Relaxed structures from a DFT study of these cases:
- Al on Ga's site with added F near the interface of amorphous Al2O3 on amorphous InGaZnO4
- Al on Ga's site near the interface of amorphous Al2O3 on amorphous InGaZnO4

They can include metastable forms and reference structures, such as a clean host or a free molecule. Learned potentials proposed many of the starting structures, and made any amorphous part.

A periodic cell (Al53Ga19In20O158Zn20, charge +2), relaxed in r2SCAN:
270
Lattice="11 0 0 0 11 0 0 0 25.6374" pbc="T T T"
Ga 8.303 3.709 0.299
O 7.603 9.466 0.254
O 0.281 9.908 0.272
In 2.601 3.935 0.493
Zn 6.91 0.227 0.618
Zn 3.561 0.5 0.649
O 5.732 7.172 0.654
Ga 5.724 5.292 1.086
O 9.018 5.272 1.07
In 10.982 6.119 1.114
In 3.605 7.496 1.069
O 1.411 7.698 1.116
In 9.431 9.049 1.093
O 5.896 3.21 1.184
O 3.87 5.371 1.337
O 3.13 2.174 1.615
O 9.08 2.614 1.61
Zn 10.979 2.885 1.634
O 3.381 9.764 1.568
O 0.433 0.968 1.77
Zn 1.507 9.61 1.835
O 0.961 4.45 2.159
O 5.827 0.23 2.306
Ga 5.812 2.051 2.547
O 9.689 7.463 2.561
O 8.871 10.493 2.599
O 6.471 5.539 2.885
Zn 8.521 5.716 2.919
Ga 10.444 0.267 3.127
O 4.408 7.688 3.086
Ga 2.878 1.972 3.403
In 4.373 9.861 3.434
Zn 8.823 2.793 3.497
O 0.46 9.677 3.504
O 1.187 6.715 3.684
O 7.156 1.978 3.829
O 4.63 2.64 3.878
Ga 1.439 4.864 3.914
Zn 5.083 4.641 3.992
Ga 10.819 7.912 3.965
O 2.95 0.3 4.103
In 7.486 10.864 4.219
O 1.696 2.974 4.349
O 9.396 4.445 4.253
Zn 2.993 7.107 4.263
In 6.152 7.309 4.294
O 6.095 9.374 4.506
O 10.113 1.381 4.565
O 3.294 5.158 4.561
Zn 1.678 10.109 4.998
O 7.994 6.86 5.14
O 3.087 8.827 5.151
Ga 5.724 2.311 5.48
Zn 0.048 2.98 5.526
O 6.254 4.108 5.55
O 0.875 4.878 5.798
O 10.774 8.083 5.768
O 8.714 10.034 5.781
O 6.708 0.882 6.028
In 8.385 4.925 5.979
O 5.157 6.771 6.133
In 2.781 3.945 6.293
O 4.079 2.088 6.497
In 9.826 0.524 6.644
Zn 0.471 6.5 6.722
In 8.832 8.146 6.734
O 0.938 10.72 6.73
In 3.983 8.216 6.923
O 9.659 2.644 7.015
Zn 2.55 0.915 7.053
O 1.419 2.544 7.136
Zn 5.785 5.298 7.279
O 9.605 6.182 7.393
O 1.956 7.702 7.598
O 4.532 10.046 7.642
In 6.58 10.674 7.669
O 4.197 4.252 7.807
O 7.514 4.487 7.845
Ga 0.948 9.267 7.912
O 7.176 8.692 8.056
O 8.512 0.418 8.378
Ga 4.384 2.455 8.438
In 8.005 2.557 8.521
O 10.239 8.894 8.487
O 6.064 1.726 8.652
In 0.139 3.088 8.658
O 2.088 5.266 8.801
O 3.271 0.998 8.942
Zn 8.75 5.502 9.021
O 5.6 5.947 9.22
O 1.978 9.727 9.412
Ga 3.921 10.11 9.435
O 10.951 1.18 9.491
Ga 3.976 5.129 9.58
Zn 2.15 7.364 9.581
O 9.433 3.783 9.669
In 6.335 7.8 9.738
O 1.443 4.338 9.76
O 4.215 8.25 9.78
Zn 1.658 0.572 10.008
Ga 10.064 8.013 10.109
O 4.243 3.353 10.197
O 8.438 7.04 10.206
In 9.362 0.228 10.376
O 5.441 10.557 10.473
Zn 6.039 1.391 10.628
O 0.488 7.008 10.578
O 7.927 1.736 10.692
O 3.204 6.256 10.966
O 9.785 9.446 11.302
O 2.123 1.415 11.647
Ga 3.405 2.71 11.708
In 9.184 3.048 11.714
In 1.273 5.319 11.707
Al 4.067 7.699 11.714
O 5.899 7.756 11.946
O 3.357 9.374 11.991
Zn 8.115 6.534 12.08
O 4.92 1.667 12.322
O 0.043 3.635 12.269
O 8.171 4.729 12.401
Zn 4.864 10.58 12.377
O 10.019 1.079 12.579
O 2.855 4.123 12.674
Ga 0.847 1.341 12.962
Ga 9.823 9.146 13.147
O 8.312 8.02 13.249
Ga 2.151 9.256 13.335
O 3.659 7.173 13.398
O 0.522 8.327 13.439
Zn 4.111 5.236 13.53
O 0.438 5.674 13.622
O 7.661 2.364 13.71
Ga 6.526 8.392 13.655
Ga 5.819 2.391 13.759
O 5.828 4.23 13.926
O 6.082 10.203 13.889
O 1.458 10.86 13.919
Al 7.781 4.226 14.044
Al 0.077 4.022 14.112
O 0.919 2.484 14.343
Al 0.558 7.025 14.676
O 9.549 10.11 14.656
In 9.241 1.227 14.779
O 9.421 3.746 14.813
O 7.56 5.713 15.013
O 3.052 9.216 14.996
O 5.739 7.641 15.202
O 5.249 1.558 15.315
Al 3.682 7.527 15.276
O 4.131 5.743 15.509
Al 6.097 10.985 15.528
O 1.988 6.791 15.603
O 10.176 7.318 15.691
Al 1.962 10.484 15.668
O 3.05 3.455 15.818
Al 5.876 5.689 15.753
O 0.648 4.307 16.01
O 7.715 0.412 16.106
Al 1.4 2.544 16.082
Al 2.441 5.103 16.108
Al 9.831 9.078 16.134
Al 8.596 6.602 16.187
O 2.292 1.051 16.297
O 8.171 8.387 16.376
O 0.505 9.7 16.367
O 10.535 1.905 16.479
Al 4.553 2.817 16.452
Al 9.815 3.595 16.684
O 5.801 4.1 16.706
O 5.486 9.817 16.696
Al 6.487 8.291 16.886
O 8.089 2.805 17.231
O 8.929 5.146 17.182
O 6.723 6.44 17.296
O 3.948 7.726 17.275
Al 7.296 4.31 17.624
O 2.743 10.197 17.647
Al 7.853 1.142 17.732
Al 4.212 9.36 17.848
O 2.476 5.267 17.861
O 4.29 1.993 17.952
O 1.532 2.624 18.04
Al 1.009 9.609 18.077
Al 2.628 1.093 18.153
Al 2.758 6.921 18.352
O 10.314 3.537 18.5
O 10.184 9.123 18.498
O 6.455 0.535 18.626
Al 10.865 1.806 18.621
O 1.379 7.972 18.555
O 9.302 0.799 18.689
Al 1.142 4.333 18.678
O 6.67 8.534 18.673
O 0.881 0.238 18.806
O 0.1 5.773 18.886
Al 7.182 6.828 19.117
Al 9.441 5.079 19.212
O 7.462 4.769 19.314
O 8.925 6.88 19.269
Al 10.694 7.465 19.258
Al 5.115 1.538 19.486
O 4.53 9.378 19.634
Al 9.468 10.311 19.628
Al 6.361 9.991 19.797
O 3.331 0.909 19.885
O 3.466 6.755 19.956
O 5.95 6.412 20.331
O 0.435 1.939 20.423
O 6.002 2.826 20.444
O 1.878 4.257 20.355
O 7.987 10.169 20.484
Al 0.964 0.223 20.704
Al 4.841 7.782 20.747
Al 6.158 4.648 20.791
O 2.051 9.775 20.832
O 5.57 0.378 20.879
O 9.756 4.75 20.934
Al 3.739 10.487 20.948
O 0.096 7.505 20.989
Al 2.95 5.489 21.072
O 10.435 10.389 21.058
O 6.195 8.801 21.447
Al 1.29 3.001 21.479
O 4.382 4.587 21.634
Al 6.611 1.681 21.812
Al 0.047 5.808 21.808
Al 1.657 8.193 21.77
O 3.61 8.27 22.007
Al 7.598 9.622 22.124
O 8.28 2.349 22.238
O 1.814 6.301 22.151
O 7.197 4.867 22.299
Al 8.886 4.205 22.393
O 0.994 0.498 22.513
O 2.689 2.475 22.508
O 0.407 3.973 22.625
O 3.861 10.944 22.752
Al 4.149 3.381 22.915
Al 10.605 10.255 22.857
O 7.001 0.111 22.995
O 9.065 9.082 22.977
O 5.619 2.41 23.118
O 9.792 5.95 23.096
Al 2.462 0.865 23.305
O 0.77 8.881 23.274
O 5.038 6.454 23.59
Al 4.158 7.925 23.63
Al 6.588 5.763 23.713
Al 5.355 10.837 23.715
Al 9.285 7.473 23.764
Al 8.715 1.714 23.854
O 10.007 0.522 24.185
O 9.32 3.532 24.206
O 7.592 7.168 24.198
Al 0.109 3.915 24.327
O 5.383 9.135 24.25
O 4.079 3.485 24.685
O 2.843 8.056 24.762
O 2.14 0.515 24.961
Al 5.727 2.655 25.011
Al 1.06 8.406 25.007
O 6.701 4.6 25.096
O 5.201 0.816 25.206
O 7.511 1.942 25.165
O 1.034 5.125 25.189
O 10.279 7.666 25.232
Al 6.576 8.224 25.205
O 0.58 2.561 25.354
Al 0.442 0.732 25.516

A periodic cell (Al53Ga19In20O158Zn20), relaxed in r2SCAN:
270
Lattice="11 0 0 0 11 0 0 0 25.6374" pbc="T T T"
Ga 8.314 3.736 0.326
O 7.598 9.489 0.26
O 0.29 9.918 0.266
In 2.592 3.951 0.513
Zn 6.917 0.248 0.655
Zn 3.571 0.528 0.665
O 5.748 7.197 0.755
Ga 5.717 5.303 1.102
O 8.999 5.306 1.112
In 3.601 7.51 1.099
In 9.427 9.087 1.093
O 5.871 3.222 1.198
In 10.966 6.135 1.164
O 1.4 7.713 1.167
O 3.86 5.381 1.354
O 3.103 2.189 1.64
O 9.085 2.643 1.637
Zn 10.989 2.884 1.65
O 3.364 9.812 1.607
O 0.426 0.964 1.772
Zn 1.49 9.637 1.853
O 0.942 4.46 2.188
O 5.84 0.273 2.349
Ga 5.827 2.096 2.584
O 9.664 7.523 2.563
O 8.84 10.56 2.556
O 6.425 5.54 2.902
Zn 8.476 5.786 2.959
Ga 10.41 0.298 3.14
O 4.326 7.701 3.118
Ga 2.876 2.006 3.432
Zn 8.867 2.842 3.537
O 0.438 9.711 3.518
In 4.328 9.88 3.481
O 1.087 6.699 3.738
O 7.168 2.058 3.864
O 4.622 2.672 3.9
Zn 5.006 4.682 3.987
Ga 1.358 4.854 3.973
Ga 10.77 7.962 3.985
O 2.962 0.353 4.181
In 7.444 10.906 4.209
O 9.351 4.526 4.275
Zn 2.904 7.115 4.295
In 6.077 7.321 4.301
O 1.666 2.983 4.363
O 6.068 9.39 4.486
O 10.112 1.44 4.554
O 3.222 5.176 4.579
Zn 1.644 10.184 5.027
O 7.96 6.903 5.052
O 2.996 8.829 5.157
Ga 5.75 2.396 5.507
Zn 0.123 2.893 5.637
O 6.18 4.211 5.559
O 8.798 10.071 5.611
O 10.705 8.1 5.79
O 0.841 4.85 5.891
O 6.653 0.902 6.02
In 8.276 4.981 5.972
O 5.094 6.797 6.127
In 2.794 4.006 6.354
O 4.152 2.305 6.577
In 9.806 0.509 6.667
Zn 0.304 6.479 6.724
In 8.722 8.222 6.659
O 0.875 10.721 6.729
In 3.931 8.274 6.939
Zn 2.771 0.877 7.076
O 9.721 2.617 7.07
O 1.506 2.487 7.167
Zn 5.641 5.35 7.365
O 9.429 6.24 7.397
O 4.191 10.366 7.368
O 1.796 7.592 7.594
In 6.38 10.814 7.736
O 7.426 4.415 7.818
O 7.024 8.794 7.807
Ga 0.824 9.194 7.803
O 3.968 4.494 8.041
O 8.439 0.392 8.335
In 8.064 2.547 8.53
Ga 4.373 2.697 8.528
O 10.126 8.896 8.475
O 6.038 1.88 8.648
In 0.233 3.064 8.74
Zn 8.536 5.506 9.027
O 3.323 1.155 9.101
O 4.21 8.261 9.052
O 5.915 6.064 9.281
O 1.92 9.719 9.286
Ga 3.848 10.141 9.271
O 10.916 1.104 9.411
Zn 2.232 7.545 9.557
In 6.314 8.104 9.63
O 9.468 3.837 9.673
O 5.653 10.379 9.917
Zn 1.62 0.528 9.953
O 1.651 3.906 10.01
Ga 9.964 7.898 10.044
O 8.289 7.059 10.217
In 9.353 0.141 10.327
Ga 4.635 5.285 10.312
O 4.503 3.416 10.397
O 0.452 6.895 10.371
Zn 6.002 1.373 10.547
O 7.938 1.688 10.628
O 3.184 6.433 10.827
Ga 2.845 2.997 11.174
O 9.722 9.329 11.239
O 2.168 1.358 11.601
In 1.125 5.277 11.582
O 3.392 9.285 11.561
In 9.168 2.965 11.699
Al 4.226 7.492 11.932
O 5.35 5.963 12.025
Zn 7.489 6.318 11.97
O 5.819 8.425 11.98
O 5.158 1.198 12.24
Zn 5.072 10.291 12.154
O 0.05 3.44 12.329
O 10.065 0.899 12.41
O 8.179 4.624 12.44
O 2.758 4.185 12.575
Ga 0.835 1.29 12.825
Ga 2.172 9.101 12.944
Ga 9.743 8.948 13.047
O 8.264 7.782 13.2
O 0.51 8.241 13.298
Zn 4.376 4.778 13.358
O 3.313 7.629 13.437
O 0.343 5.573 13.536
Ga 5.98 1.967 13.651
O 7.847 2.157 13.692
O 1.591 10.685 13.7
Ga 6.65 8.455 13.767
O 5.912 3.779 13.937
O 6.332 10.236 14.002
Al 0.053 3.912 14.119
Al 7.75 4.06 14.058
O 0.668 2.179 14.407
Al 0.556 6.941 14.544
O 9.576 9.989 14.543
In 9.404 1.125 14.757
O 9.403 3.725 14.878
O 7.452 5.591 15.01
O 4.124 5.67 15.205
Al 3.601 7.462 15.218
O 5.704 7.613 15.19
O 5.398 1.456 15.373
O 3.163 9.293 15.407
Al 1.818 10.467 15.447
O 1.956 6.713 15.528
O 10.181 7.273 15.571
Al 6.315 10.958 15.615
O 3.074 3.333 15.762
Al 5.81 5.734 15.792
O 0.732 4.215 15.881
Al 2.462 5.011 16.006
Al 8.609 6.525 16.044
Al 9.822 9.016 16.047
Al 1.392 2.451 16.109
O 7.936 0.343 16.204
O 2.225 0.904 16.309
O 8.161 8.296 16.303
O 0.475 9.699 16.349
Al 4.615 2.75 16.397
O 10.507 1.875 16.598
Al 9.729 3.542 16.719
O 5.723 4.142 16.737
O 5.597 9.792 16.704
Al 6.498 8.243 16.955
Al 3.939 9.375 17.021
O 8.931 5.163 17.16
O 3.975 7.62 17.175
O 8.031 2.846 17.264
O 6.676 6.409 17.333
Al 7.249 4.389 17.625
Al 7.925 1.177 17.775
O 2.501 5.257 17.773
O 4.287 1.959 17.922
O 1.558 2.605 18.032
O 2.81 10.188 17.966
Al 1.032 9.625 18.092
Al 2.652 1.04 18.203
Al 2.801 6.915 18.344
O 10.321 3.544 18.499
O 1.384 7.944 18.465
O 6.475 0.583 18.575
O 10.214 9.133 18.555
Al 10.87 1.803 18.651
Al 1.202 4.326 18.671
O 6.782 8.535 18.688
O 0.866 0.247 18.837
O 9.291 0.824 18.823
O 0.145 5.753 18.909
Al 9.469 5.079 19.223
Al 7.226 6.838 19.163
Al 10.736 7.461 19.248
O 7.486 4.801 19.325
O 8.974 6.869 19.284
Al 5.122 1.578 19.487
Al 6.338 10.06 19.649
Al 9.429 10.277 19.686
O 3.365 0.966 19.943
O 4.679 9.346 19.88
O 3.467 6.751 19.955
O 1.933 4.239 20.345
O 5.96 6.435 20.34
O 0.455 1.948 20.448
O 5.991 2.886 20.445
O 7.916 10.04 20.498
Al 0.945 0.216 20.736
Al 6.158 4.688 20.815
O 5.666 0.444 20.863
Al 4.89 7.825 20.854
O 2.054 9.777 20.861
Al 3.755 10.485 20.918
O 9.761 4.75 20.951
O 0.125 7.516 20.983
Al 2.956 5.512 21.084
O 10.398 10.413 21.108
Al 1.319 3.012 21.491
O 4.389 4.635 21.684
Al 6.609 1.712 21.821
Al 0.038 5.822 21.814
Al 1.677 8.184 21.801
O 6.209 8.578 21.874
O 3.561 8.165 22.083
O 1.787 6.264 22.166
Al 7.569 9.582 22.177
O 8.278 2.369 22.256
O 7.2 4.899 22.326
Al 8.886 4.22 22.415
O 1.004 0.487 22.542
O 2.707 2.477 22.528
O 0.412 3.965 22.637
O 3.899 10.932 22.738
Al 4.154 3.407 22.943
Al 10.602 10.247 22.896
O 7.013 0.117 23.036
O 9.074 9.089 23.024
O 5.635 2.455 23.134
O 9.785 5.966 23.103
Al 2.493 0.851 23.3
O 0.772 8.87 23.297
Al 4.17 7.915 23.689
Al 5.369 10.806 23.745
Al 6.597 5.782 23.754
O 5.026 6.429 23.767
Al 9.279 7.479 23.802
Al 8.698 1.71 23.871
O 10.008 0.538 24.206
O 9.323 3.546 24.226
Al 0.114 3.921 24.34
O 7.604 7.161 24.286
O 5.314 9.152 24.402
O 4.073 3.489 24.712
O 2.829 8.041 24.807
O 2.161 0.526 24.963
Al 5.731 2.666 25.03
Al 1.057 8.399 25.035
O 6.715 4.601 25.125
O 5.205 0.833 25.215
O 7.515 1.957 25.195
O 1.013 5.138 25.22
O 10.286 7.667 25.259
Al 6.562 8.226 25.261
O 0.595 2.57 25.367
Al 0.458 0.743 25.518

A periodic cell (Al53FGa19In20O158Zn20, charge +1), relaxed in r2SCAN:
271
Lattice="11 0 0 0 11 0 0 0 25.6374" pbc="T T T"
O 7.59 9.479 0.243
Ga 8.306 3.735 0.307
O 0.281 9.913 0.251
In 2.588 3.949 0.5
Zn 6.918 0.239 0.67
Zn 3.549 0.536 0.669
O 5.721 7.186 0.664
Ga 5.709 5.3 1.08
O 8.99 5.316 1.069
In 10.964 6.138 1.138
In 3.597 7.517 1.091
O 1.406 7.714 1.131
In 9.425 9.088 1.078
O 5.862 3.222 1.178
O 3.855 5.385 1.336
O 3.085 2.192 1.64
O 9.081 2.652 1.617
Zn 10.987 2.885 1.637
O 3.36 9.819 1.616
O 0.41 0.963 1.757
Zn 1.483 9.639 1.833
O 0.935 4.468 2.17
O 5.841 0.282 2.357
O 9.667 7.52 2.54
Ga 5.828 2.11 2.576
O 8.833 10.557 2.553
O 6.423 5.558 2.874
Zn 8.471 5.786 2.918
Ga 10.402 0.306 3.135
O 4.347 7.711 3.102
Ga 2.866 2.02 3.437
Zn 8.877 2.849 3.523
O 0.431 9.715 3.495
In 4.326 9.897 3.494
O 1.098 6.72 3.709
O 7.171 2.091 3.845
O 4.616 2.696 3.882
Ga 1.348 4.872 3.95
Zn 5.003 4.708 3.969
Ga 10.767 7.964 3.966
O 2.956 0.376 4.217
O 9.361 4.546 4.238
In 7.446 10.933 4.203
Zn 2.914 7.129 4.278
In 6.09 7.338 4.3
O 1.653 3.005 4.361
O 10.105 1.447 4.547
O 6.074 9.406 4.493
O 3.22 5.194 4.573
O 7.975 6.933 5.041
Zn 1.627 10.154 5.005
O 3.011 8.835 5.147
Ga 5.727 2.436 5.49
Zn 0.096 2.914 5.63
O 6.171 4.241 5.555
O 8.764 10.124 5.673
O 10.729 8.155 5.771
O 0.825 4.892 5.863
In 8.315 5.013 5.946
O 6.604 0.929 5.97
O 5.101 6.798 6.13
In 2.751 4.056 6.347
O 4.099 2.371 6.544
In 9.816 0.528 6.737
Zn 0.344 6.532 6.707
In 8.733 8.246 6.661
O 0.905 10.743 6.728
In 3.974 8.299 6.934
Zn 2.714 0.904 6.96
O 9.7 2.634 7.064
O 1.474 2.538 7.167
Zn 5.687 5.349 7.342
O 4.213 10.41 7.282
O 9.479 6.278 7.356
O 1.841 7.625 7.6
In 6.429 10.815 7.657
O 7.469 4.501 7.793
O 7.008 8.783 7.805
Ga 0.84 9.205 7.785
O 3.942 4.523 8.09
O 8.388 0.432 8.361
Ga 4.299 2.64 8.478
In 8.034 2.6 8.52
O 10.144 8.935 8.454
O 6.012 1.989 8.584
In 0.218 3.059 8.775
O 3.217 1.124 9.013
Zn 8.658 5.534 8.995
O 4.282 8.393 9.063
Ga 3.8 10.23 9.143
O 5.84 5.993 9.328
O 1.926 9.709 9.322
O 10.811 1.083 9.397
Zn 2.233 7.653 9.608
In 6.363 7.967 9.628
O 9.458 3.853 9.655
O 5.586 10.773 9.794
Zn 1.508 0.501 9.956
O 1.645 3.954 10.006
Ga 4.342 5.178 9.971
Ga 10.013 7.997 10.062
O 8.376 7.08 10.175
In 9.213 0.181 10.408
O 4.391 3.313 10.36
O 0.47 6.955 10.381
Zn 5.898 1.72 10.61
O 7.865 1.793 10.639
O 3.192 6.446 10.748
O 6.344 9.874 10.684
Ga 2.735 2.974 11.21
O 9.805 9.397 11.289
O 2.055 1.334 11.577
In 1.097 5.351 11.616
In 9.102 3.045 11.714
O 3.646 9.129 11.859
F 5.003 5.526 12.005
Zn 7.775 6.485 12.01
Al 4.247 7.286 12.033
O 6.019 7.719 12.171
O 5.143 1.228 12.294
O 10.918 3.652 12.279
O 8.031 4.682 12.432
Zn 5.133 10.289 12.372
O 10.026 0.97 12.502
O 2.643 4.148 12.593
Ga 0.847 1.153 12.936
Ga 9.901 9.014 13.121
O 8.445 7.834 13.312
Ga 2.402 9.029 13.272
O 0.619 8.263 13.402
O 3.323 7.217 13.505
O 0.453 5.626 13.632
Ga 5.926 2.029 13.701
O 7.785 2.223 13.704
Zn 4.091 4.625 13.666
Ga 6.727 8.306 13.848
O 1.603 10.696 13.787
O 5.828 3.833 14.045
O 6.271 10.087 14.027
Al 0.043 3.967 14.084
Al 7.703 4.105 14.072
O 0.781 2.333 14.312
O 9.594 10.012 14.628
Al 0.63 6.984 14.656
In 9.303 1.117 14.756
O 9.394 3.776 14.849
O 7.459 5.61 15.052
O 3.144 9.186 15.059
Al 3.645 7.458 15.331
O 5.723 7.559 15.289
O 5.327 1.407 15.367
O 4.115 5.651 15.412
Al 1.968 10.414 15.554
Al 6.188 10.875 15.632
O 3.074 3.363 15.733
O 1.968 6.735 15.725
O 10.226 7.263 15.665
Al 5.824 5.686 15.866
Al 1.373 2.46 16.04
O 0.685 4.218 15.964
Al 2.428 5.012 16.094
Al 8.66 6.504 16.065
Al 9.851 9.006 16.127
O 7.816 0.32 16.177
O 2.25 0.962 16.26
O 8.171 8.263 16.326
O 0.536 9.645 16.332
Al 4.601 2.734 16.395
O 10.511 1.86 16.5
Al 9.773 3.547 16.679
O 5.748 4.078 16.783
O 5.539 9.725 16.786
Al 6.519 8.199 16.955
O 8.064 2.8 17.25
O 8.931 5.135 17.191
O 3.945 7.643 17.298
O 6.664 6.366 17.4
Al 7.275 4.32 17.647
O 2.767 10.164 17.701
Al 7.883 1.131 17.756
O 4.287 1.929 17.911
O 2.503 5.175 17.854
Al 4.205 9.287 17.856
O 1.542 2.567 18.012
Al 1.032 9.579 18.042
Al 2.64 1.034 18.121
Al 2.728 6.847 18.342
O 10.328 3.507 18.489
O 10.175 9.089 18.457
O 6.474 0.518 18.633
Al 10.877 1.767 18.606
O 1.379 7.943 18.551
O 9.313 0.79 18.731
Al 1.157 4.271 18.675
O 6.753 8.49 18.722
O 0.873 0.192 18.799
O 0.133 5.734 18.888
Al 9.467 5.043 19.216
Al 7.216 6.779 19.171
O 8.958 6.836 19.316
Al 10.71 7.432 19.25
O 7.487 4.736 19.352
Al 5.114 1.51 19.462
O 4.56 9.329 19.639
Al 9.48 10.275 19.621
Al 6.383 9.962 19.797
O 3.337 0.887 19.877
O 3.459 6.717 19.949
O 0.453 1.908 20.413
O 5.989 2.798 20.446
O 1.889 4.216 20.356
O 5.954 6.38 20.361
O 8.002 10.16 20.501
Al 0.982 0.19 20.69
Al 6.158 4.616 20.803
Al 4.846 7.753 20.752
O 2.079 9.752 20.84
O 5.57 0.349 20.873
O 9.778 4.71 20.942
Al 3.763 10.473 20.94
O 0.117 7.48 20.983
O 10.459 10.339 21.046
Al 2.952 5.458 21.073
Al 1.292 2.969 21.484
O 6.205 8.773 21.464
O 4.384 4.565 21.648
Al 6.602 1.656 21.813
Al 0.056 5.786 21.809
Al 1.671 8.169 21.768
O 3.615 8.225 22.014
Al 7.6 9.609 22.134
O 8.271 2.335 22.245
O 1.82 6.27 22.157
O 7.199 4.849 22.309
Al 8.885 4.185 22.392
O 0.997 0.476 22.506
O 2.694 2.446 22.508
O 0.424 3.952 22.634
Al 10.614 10.236 22.849
O 3.87 10.922 22.755
Al 4.145 3.359 22.924
O 6.995 0.099 23.002
O 9.072 9.074 22.983
O 5.614 2.388 23.126
O 9.797 5.941 23.092
Al 2.466 0.838 23.301
O 0.779 8.861 23.271
O 5.039 6.437 23.615
Al 4.159 7.907 23.642
Al 6.593 5.757 23.716
Al 5.355 10.828 23.736
Al 9.291 7.463 23.768
Al 8.707 1.709 23.866
O 10.008 0.522 24.178
O 9.318 3.531 24.206
O 7.594 7.165 24.201
Al 0.107 3.921 24.332
O 5.378 9.124 24.256
O 4.07 3.474 24.692
O 2.846 8.059 24.777
O 2.142 0.518 24.962
Al 5.723 2.645 25.022
Al 1.059 8.402 25.011
O 6.702 4.602 25.1
O 5.198 0.807 25.228
O 7.508 1.943 25.179
O 1.015 5.137 25.203
O 10.281 7.668 25.233
Al 6.576 8.223 25.209
O 0.584 2.566 25.353
Al 0.44 0.738 25.509
